First-principles data

Crystal; Space group; Case; Functional; Result
rhombohedral Bi2Se3; No. 166; interstitial As atom; HSE06; "nearest-neighbour As–Se distance, charge state +3 2.68 Å; nearest-neighbour As–Se distance, charge state -1 2.34 Å"
Zn7MgSe8; No. 216; As dopant on a Mg site, an ordered alloy; r2SCAN; "nearest-neighbour As–Se distance, charge state +2 2.50 Å; distance of the As atom from the lattice site, charge +2 0.01 Å; nearest-neighbour As–Se distance, charge state +1 2.56 Å; distance of the As atom from the lattice site, charge +1 0.06 Å; nearest-neighbour As–Se distance, charge state 0 2.59 Å; distance of the As atom from the lattice site, charge 0 0.78 Å"
ZnMgSe2; No. 115; As dopant on a Mg site, an ordered alloy; HSE06; "nearest-neighbour As–Se distance, charge state +2 2.48 Å; distance of the As atom from the lattice site, charge +2 0.01 Å; nearest-neighbour As–Se distance, charge state 0 2.53 Å; distance of the As atom from the lattice site, charge 0 0.67 Å; nearest-neighbour As–Se distance, charge state -1 2.54 Å; distance of the As atom from the lattice site, charge -1 0.89 Å"